Formula, Space group, Case, Theory, Result
trigonal GaCaGeH, "P3m1, No. 156", "(11-20) surface plane, 10.4 Å thick film", DFT (PBE), slab thickness between the outermost nuclei 10.45 Å; shortest interatomic distance 1.693 Å
CsCl-type CsH, Pm-3m, "(110) surface, 13.6 Å film", DFT (PBE), slab thickness between the outermost nuclei 10.90 Å; shortest interatomic distance 3.202 Å
cubic strontium hydride (SrH2), "Fm-3m, No. 225", "(110) surface plane, 8.3 Å thick film", r2SCAN meta-GGA, slab thickness between the outermost nuclei 6.183 Å; shortest interatomic distance 2.425 Å
B1 LiCl, -, "(110) surface plane, 16.1 Å thick film", DFT (PBEsol), slab thickness between the outermost nuclei 14.38 Å